Computed values

[CCSD(T)//ωB97X-D3(BJ)] gaseous GeMe3Cl, name: chlorotrimethylgermane (remark: not checked against measurements; the ion is at best metastable; a dipole-bound anion wouldn't show in this basis): EA_ad (anion is a loosely bound fragment complex) = -0.46 eV
[CCSD(T)//ωB97X-D3(BJ)] gaseous MeCp, name: methylcyclopentadienyl radical: adiabatic EA = 1.66 eV
[r2SCAN-D4//ωB97X-D3(BJ)] gaseous SnMe3(NEt2), name: (diethylamido)trimethyltin (remark: not checked against measurements; the ion is at best metastable): adiabatic EA = -0.26 eV, anion vertical detachment energy = 0.99 eV
[PBE0-D3(BJ)//ωB97X-D3(BJ)] gaseous SiF(OMe), name: fluoro(methoxo)silicon (remark: not checked against measurements; the ion is at best metastable): adiabatic EA = 0.12 eV, anion vertical detachment energy = 0.48 eV
[ωB97M-V//ωB97X-D3(BJ)] gaseous TaS, name: tantalum monosulfide (remark: not checked against measurements; includes a large, rough spin-orbit shift; a ground state's spin is unsure; spin-contaminated): adiabatic EA = 1.16 eV
[ωB97M-V//ωB97X-D3(BJ)] gaseous AsCl(NCO), name: chloro(isocyanato)arsenic (remark: not checked against measurements): adiabatic EA = 1.83 eV
[ωB97M-V//ωB97X-D3(BJ)] gaseous Hf(OMe)3(SMe), name: (methanethiolato)trimethoxohafnium (remark: not checked against measurements; the ion is at best metastable; a dipole-bound anion wouldn't show in this basis): adiabatic EA = -0.37 eV
[CCSD(T)//ωB97X-D3(BJ)] gaseous BHCl2, name: dichloroborane (remark: not checked against measurements): adiabatic EA = 0.22 eV, anion vertical detachment energy = 1.20 eV
[r2SCAN-D4//ωB97X-D3(BJ)] gaseous HfF4(OMe2), name: (dimethyl ether)tetrafluorohafnium (remark: not checked against measurements; the ion is at best metastable; a dipole-bound anion wouldn't show in this basis): adiabatic EA = -0.29 eV
[CCSD(T)//ωB97X-D3(BJ)] gaseous SeHMe, name: hydrido(methyl)selenium (remark: not checked against measurements; the ion is at best metastable): EA_ad (anion is a loosely bound fragment complex) = -0.48 eV
[B2GP-PLYP-D3(BJ)//ωB97X-D3(BJ)] gaseous ZnCpMe, name: (cyclopentadienyl)(methyl)zinc (remark: not checked against measurements; the ion is at best metastable): adiabatic electron affinity EA_ad (anion undergoes rearrangement) = -0.18 eV, VDE of the anion after isomerisation = 0.82 eV
[B2GP-PLYP-D3(BJ)//ωB97X-D3(BJ)] gaseous Fe(C6H6), name: (benzene)iron (remark: not checked against measurements; a ground state's spin is unsure): adiabatic EA = 0.19 eV, anion vertical detachment energy = 0.17 eV
[r2SCAN-D4//ωB97X-D3(BJ)] gaseous SeOF4, name: tetrafluorooxoselenium (remark: this method's mean absolute error is over its lab check's limit): adiabatic EA = 3.89 eV
[ωB97M-V//ωB97X-D3(BJ)] gaseous WCl4(PMe3), name: tetrachloro(trimethylphosphine)tungsten (remark: not checked against measurements): adiabatic EA = 2.17 eV
[ωB97M-V//ωB97X-D3(BJ)] gaseous MoF4(SMe), name: tetrafluoro(methanethiolato)molybdenum (remark: not checked against measurements): adiabatic EA = 2.85 eV
[PBE0-D3(BJ)//ωB97X-D3(BJ)] gaseous Al(CH2Ph)Cl2, name: (benzyl)dichloroaluminium (remark: not checked against measurements): adiabatic EA = 1.15 eV, anion vertical detachment energy = 2.25 eV
[B2GP-PLYP-D3(BJ)//ωB97X-D3(BJ)] gaseous NiMe, name: methylnickel (remark: not checked against measurements; spin-contaminated; a ground state's spin is unsure): adiabatic EA = 0.52 eV
[r2SCAN-D4//ωB97X-D3(BJ)] gaseous NbBr, name: niobium monobromide (remark: not checked against measurements; a ground state's spin is unsure): adiabatic EA = 1.25 eV, anion vertical detachment energy = 1.38 eV
[B2GP-PLYP-D3(BJ)//ωB97X-D3(BJ)] gaseous Rh(NH3), name: amminerhodium (remark: not checked against measurements; spin-contaminated; more diffuse functions might bind the anion more; the ion is at best metastable; a dipole-bound anion wouldn't show in this basis): adiabatic EA = 0.05 eV
[PBE0-D3(BJ)//ωB97X-D3(BJ)] gaseous LiMe, name: methyllithium (remark: not checked against measurements; more diffuse functions might bind the anion more): adiabatic EA = 0.43 eV, anion vertical detachment energy = 0.42 eV
[r2SCAN-D4//ωB97X-D3(BJ)] gaseous SeF, name: selenium monofluoride (remark: this method's mean absolute error is over its lab check's limit): adiabatic EA = 2.17 eV
[PBE0-D3(BJ)//ωB97X-D3(BJ)] gaseous BCl2(OiPr), name: dichloro(isopropoxy)borane (remark: not checked against measurements; the ion is at best metastable; a dipole-bound anion wouldn't show in this basis): adiabatic EA = -0.22 eV
[B2GP-PLYP-D3(BJ)//ωB97X-D3(BJ)] gaseous GaMe3(OH2), name: aquatrimethylgallium (remark: not checked against measurements; the ion is at best metastable; a dipole-bound anion wouldn't show in this basis): EA_ad (anion is a loosely bound fragment complex) = -0.18 eV
[ωB97M-V//ωB97X-D3(BJ)] gaseous GeH2(OMe)2, name: dimethoxygermane (remark: not checked against measurements; the ion is at best metastable): adiabatic EA = -0.41 eV, anion vertical detachment energy = 1.74 eV